Simulation summary

Al₇InMn₃SrTe₁₆ [P1] | DFT-HSE06 | volume per atom 33.6 Å^3/atom